compound & space group & case & theory & result \\
\hline
NiTa$_3$ & Pm$\bar{3}$n & cobalt dopant on a nickel site, 1 out of 8 & DFT-HSE06 & substitutional energy 0.5 eV \\
AsBi$_3$Te$_3$ & P2$_1$/m & (010) surface plane, 8.6 Å thick layer & DFT (LDA) & CBM depth below vacuum 4.8 eV \\